formula; symmetry; system; method; remark; result
Cd2HgZn2Se5; R3m, #160; (11-20) facet, 8.3 Å film; PBEsol; -; IP 5.63 eV
ScHfSn; -; thin (100)-oriented layer, about 8 Å thick ({110} on the underlying tetragonal axes), with Zr for the outermost Sc; HSE12; -; calculated band gap 0.00 eV
Sc2InN3; Pmmn; (100) surface, 9.6 Å film; BEEF-vdW; doubtful: it includes the strain energy of another functional's geometry; γ_surf 2.17 J m-2
Ba8Pt5; Amm2, #38; -; PBEsol; -; density of states within about 0.4 eV of the Fermi energy 0.592 states/eV per atom
TaSn3SSe7; Pm, #6; nanosheet, 1 layer; optB88-vdW; -; vacuum work function 5.50 eV
CsCo3O6; C2/m, #12; (100) facet, 9.4 Å film; PBEsol; -; calculated band gap 0.00 eV
FeCo4Ni; P3m1, #156; (11-20) facet, 6.1 Å film; PBEsol; -; γ_surf 2.84 J m-2
TiTaNb6; Amm2, #38; neutral H_i, 32-atom cell; r2SCAN; -; largest displacement magnitude among host-lattice atoms 0.083 angstrom
MnGa2SbO8; Cmmm, #65; neutral v_Ga, 24-atom cell, from the pure elements; r2SCAN; -; ΔEf 10.42 eV
Sc2RuIn; P4/mmm, #123; (110) facet, 4.6 Å film; AM05; -; vacuum work function 3.49 eV
BaSnF6; Fm-3m; neutral Cu interstitial, 32-atom cell; PBEsol; -; "total spin magnetic moment of the cell 1 μB; highest spin magnetic moment among all atomic sites 0.474 μB"
Sr2Ni3RuGe4; C222, #21; -; PBEsol; doubtful: it relaxed to a cell whose proportions differ from the given one's by over 8%; "density of states within about 0.4 eV of the Fermi energy 0.552 states/eV per atom; VRH shear modulus G 49.41 GPa; Young's modulus (Voigt–Reuss–Hill average) 124.0 GPa; highest Γ-point phonon frequency of the simulation cell 274.1 cm-1; formation energy referenced to the I4/mmm phases of SrRu2Ge2 and SrNi2Ge2 -4.441 meV/atom; polycrystalline Poisson's ratio ν (Hill average) 0.255"
TaTiMoAl8Ni; P3m1; -; PBEsol; -; atomic volume 14.9 Å³/atom
LiBa2AlS4; P21/m; (001) surface, 15.6 Å film; PBEsol; -; calculated band gap 2.28 eV
CaAg2SnS4; I-42m, #121; -; HSE06; -; calculated min. direct gap 2.121 eV
Ti3WCu2; P4/mmm, #123; Pd_Cu, 6.25% Pd; r²SCAN+SOC; -; density of states within about 0.4 eV of the Fermi energy 1.073 states/eV per atom
CsZnInP2; C2/m; (100) surface, 13.3 Å film; HISS+SOC; -; calculated band gap 1.57 eV
Ba2TiFeO6; Fm-3m, #225; Zr_Ti, 1 in 4; r²SCAN+rVV10; -; substitution energy -1.05 eV
Cd3ZnSe2Te2; Pm, #6; neutral v_Te (next to 2 Cd and 2 Zn), 32-atom cell; DD-RSH-CAM; -; "calculated largest spacing between adjacent energy levels near the Fermi level 2.189 eV; calculated occupied-unoccupied gap 2.189 eV"
Ca2ScTaO6; Fm-3m; -; rSCAN; -; atomic volume 12.8 Å³/atom
Pt2ZnSi2; C2/m, #12; Ge_Si, 25% Ge; r²SCAN+SOC; -; density of states within about 0.4 eV of the Fermi energy 0.254 states/eV per atom
Sr3AuSn3; P-1; neutral He interstitial, 28-atom cell, from the pure elements; PBEsol; -; ΔEf 0.62 eV
Au3Cu7; P-1; -; HSE12; -; density of states within about 0.4 eV of the Fermi energy 0.207 states/eV per atom
ZrI2; -; Cl_I (site 1 of 2) in a sheet, 1 in 24; HSE06; -; IP 4.49 eV
Nb2O2F3; C2/c, #15; (001) facet, 5.4 Å film; PBEsol; -; γ_surf 1.08 J m-2
MoRu2Ni2; I4mm, #107; (110) facet, 7.4 Å film; HSE06; doubtful: it includes the strain energy of another functional's geometry; γ_surf 2.64 J m-2
Mg3Ga2SnO8; Cm, #8; Cu_Mg (site 1 of 3), 1 in 6; HSE06; doubtful: it includes the strain energy of another functional's geometry; substitution energy 4.67 eV
β-Nb2C; -; La_Nb, 16.7% La; WC; -; density of states within about 0.4 eV of the Fermi energy 0.650 states/eV per atom
AgCuF6; R-3, #148; (11-20) facet, 5.2 Å film; PBEsol; -; IP 9.01 eV
La2AgF8; C2/m, #12; (010) facet, 5.6 Å film; WC; -; vacuum work function 5.70 eV
ZrRuCo4; F-43m, #216; -; r2SCAN; -; atomic volume 12.9 Å³/atom
TiNbMo5; Fmm2; (100) surface, 7.9 Å film; r²SCAN+SOC; doubtful: it includes the strain energy of another functional's geometry; γ_surf 3.11 J m-2